Simulation summary

structurally rearranged, initially clean (001) face of monoclinic HfO2 that has adsorbed 8.5 HF molecules per square nanometer, reaction HF(g) → HF(surface, split or whole), 1.05 nm² cell by RPA@PBEsol//r2SCAN+rVV10 (remark: not checked against measurements; a rebuilt layer, which a real surface needn't reach) → average reaction energy from zero to this coverage -1.79 eV
rearranged form of bare β-Si3N4(0001), after replacing 1.3 N per nm² by 3 Cl each, reaction N(surface) + 3/2 Cl2(g) → 3 Cl(surface) + 1/2 N2(g), 1.50 nm² cell by rev-vdW-DF2//r2SCAN+rVV10 (remark: not checked against measurements; a rebuilt layer, which a real surface needn't reach; its edge-sharing tetrahedra may be unusually reactive) → average reaction energy from zero to this coverage -8.50 eV
H-terminated Si(100)-(2×1), one H per dimer atom, after substituting F for 3.4 H per nm², reaction H(surface) + HF(g) → F(surface) + H2(g), 1.18 nm² cell by rev-vdW-DF2//r2SCAN+rVV10 (remark: r2SCAN+rVV10 missed its lab check on metals) → average reaction energy from zero to this coverage -0.97 eV, average reaction energy from 1.7 per nm² to this coverage -0.96 eV
initially bare Cu(111), after adsorbing 6.1 S per nm², reaction 1/2 S2(g) → S(surface), 0.66 nm² cell by rev-vdW-DF2//r2SCAN+rVV10 (remark: r2SCAN+rVV10 missed its lab check) → average reaction energy from zero to this coverage -1.91 eV, average reaction energy from 4.6 per nm² to this coverage -1.72 eV
HCl-adsorbed a-Al2O3 (7.2 HCl/nm², initially bare surface), reaction HCl(g) → HCl(surface, split or whole), 1.11 nm² cell by (RPA+rSE)@PBEsol//r2SCAN+rVV10 (remark: not checked against measurements; a rebuilt layer, which a real surface needn't reach; one patch of a glass that a learned potential made) → average reaction energy from zero to this coverage -1.18 eV
initially bare AlN(10-10) with 3.2 N per nm² removed and 3 F put in place of each, reaction N(surface) + 3 HF(g) → 3 F(surface) + NH3(g), 0.93 nm² cell by HSE06//r2SCAN+rVV10 (remark: not checked against measurements) → average reaction energy from zero to this coverage -5.72 eV, average reaction energy from 2.2 per nm² to this coverage -4.76 eV
initially bare Al(100), after adsorbing 9.4 Cl per nm², reaction 1/2 Cl2(g) → Cl(surface), 1.27 nm² cell by RPBE//r2SCAN+rVV10 (remark: r2SCAN+rVV10 missed its lab check; a rebuilt layer, which a real surface needn't reach) → average reaction energy from zero to this coverage -1.94 eV, average reaction energy from 6.3 per nm² to this coverage -1.88 eV
anatase TiO2(101) with 0.9 HF per nm² adsorbed on the clean surface, reaction HF(g) → HF(surface, split or whole), 1.16 nm² cell by r2SCAN+rVV10 (remark: not checked against measurements) → average reaction energy from zero to this coverage -1.23 eV
hydroxylated low-quartz SiO2(0001) with 9.7 × 10^14 cm⁻² geminal silanols, after adsorbing 2.8 × 10^14 cm⁻² HF, reaction HF(g) → HF(surface, split or whole), 1.44 nm² cell by HSE06//r2SCAN+rVV10 (remark: not checked against measurements) → average reaction energy from zero to this coverage -0.66 eV, average reaction energy from 1.4 per nm² to this coverage -0.71 eV
initially unpassivated iridium (111) surface with sulfur adsorbed to an areal density of 1.3 atoms/nm², reaction S(g) → S(surface), 0.76 nm² cell by r2SCAN+rVV10 (remark: this method missed its lab check) → average reaction energy from zero to this coverage -5.76 eV
TiN(100) surface carrying 11.2 adsorbed chlorine atoms per nm², with no adsorbates beforehand, reaction HCl(g) → Cl(surface) + 1/2 H2(g), 0.71 nm² cell by r2SCAN+rVV10 (remark: not checked against measurements; a rebuilt layer, which a real surface needn't reach) → average reaction energy from zero to this coverage -1.10 eV
initially unpassivated ruthenium (0001) surface with oxygen adsorbed to an areal density of 11.9 atoms/nm², reaction 1/2 O2(g) → O(surface), 0.76 nm² cell by r2SCAN+rVV10 (remark: this method missed its lab check) → average reaction energy from zero to this coverage -2.69 eV, average reaction energy from 7.9 per nm² to this coverage -2.21 eV
hydroxylated rutile SnO2(110), with 4.7 terminal OH and 4.7 bridging OH per nm², after replacing 9.3 OH per nm² by F, reaction OH(surface) + HF(g) → F(surface) + H2O(g), 1.29 nm² cell by rev-vdW-DF2//r2SCAN+rVV10 (remark: not checked against measurements; sensitive to the slab's thickness) → average reaction energy from zero to this coverage 0.04 eV, average reaction energy from 7.0 per nm² to this coverage 0.29 eV
initially bare bixbyite In2O3(111), after replacing 1.7 O per nm² by 2 Cl each, reaction O(surface) + 2 HCl(g) → 2 Cl(surface) + H2O(g), 1.78 nm² cell by HSE06//r2SCAN+rVV10 (remark: not checked against measurements) → average reaction energy from zero to this coverage -2.78 eV, average reaction energy from 0.6 per nm² to this coverage -2.70 eV
Si0.5Ge0.5(100)(2×1) with one H per dimer atom, after H-to-Br exchange of 3.3 H/nm², reaction H(surface) + 1/2 Br2(g) → Br(surface) + 1/2 H2(g), 1.23 nm² cell by r2SCAN+rVV10 (remark: this method missed its lab check on metals; one random arrangement of the alloy) → average reaction energy from zero to this coverage -1.45 eV
fully Si–OH terminated 4H-SiC(0001) (one OH per top Si) after F replaces 3.1 × 10¹⁴ OH per cm², reaction OH(surface) + HF(g) → F(surface) + H2O(g), 0.98 nm² cell by RPBE//r2SCAN+rVV10 (remark: r2SCAN+rVV10 missed its lab check on metals; on the hexagonally stacked one of this polytype's two terraces; the starting surface has a lower form) → average reaction energy from zero to this coverage -0.35 eV, average reaction energy from 1.0 per nm² to this coverage -0.38 eV